Calculated properties

| formula | space group | case | theory | result | experiment |
|---|---|---|---|---|---|
| orthorhombic Li4Hg16Zn13Mn2Se32 | Cmm2 | - | r2SCAN+rVV10 | shear modulus G 16 GPa; Young's modulus 43 GPa | - |
| Y5Cu4Bi3 | P-3m1 | (01-13) surface | r2SCAN | workfunction 3.69 eV | - |
| orthorhombic CaIn2Se4 | Fddd | (131) facet | r2SCAN+rVV10 | E_surf 0.52 J/m^2 | - |
| tetragonal ordered CuIn0.75Ga1.25 | P4/mbm | (301) facet | PBEsol | workfunction 4.13 eV | - |
| cubic cobalt monoaluminide (CoAl) | P2_13 | - | r2SCAN | shear modulus G 94 GPa; Young's modulus 231 GPa | CoAl (B2, Pm-3m): Young's modulus = 300 GPa (250 K) |
| hexagonal IrV3O9 | P-6c2 | - | r2SCAN | formation energy from the elements -2.14 eV/atom | - |
| cubic Ca3Mo2Si3O12 | Ia-3d | - | r2SCAN+U | density ρ 4.22 g cm⁻³; signed distance to the hull of all other phases (positive above) -39 meV/atom | - |
| orthorhombic LiCu3SiTe2Se2 | Pnma | - | r2SCAN | formation energy from the elements -0.37 eV/atom | - |
| orthorhombic NbV2O6 | Pmn2_1 | (010) facet | r2SCAN | E_surf 1.12 J/m^2 | - |
| orthorhombic RbLiO | Cmce | - | HSE06 | magnetic moment 0.00 μ_B/atom | - |
| trigonal CaHgSn2P2 | P-3m1 | - | r2SCAN+rVV10 | density ρ 6.03 g cm⁻³; cohesive energy 3.30 eV/atom; density of states at the Fermi energy 0.30 per eV per atom | - |
| orthorhombic niobium oxide phosphate | - | - | HSE06 | calculated energy band gap 4.12 eV | - |
| triclinic KRe8Te8Se8Cl31 | P1 | - | HSE06+D3 | calculated direct band gap 1.85 eV; calculated energy gap including spin-orbit interaction 1.75 eV; density ρ 4.76 g cm⁻³; signed distance to the hull of all other phases (positive above) 25 meV/atom | - |
| trigonal Ti3Mo2Au3C4 | P-3m1 | - | r2SCAN | formation energy from the elements -0.51 eV/atom | - |
| tetragonal Mn3N | I4/mmm | - | r2SCAN | calculated energy band gap 0.00 eV | - |
| trigonal SrTh2SnBiSb | P3m1 | - | r2SCAN+rVV10 | incompressibility 57 GPa | - |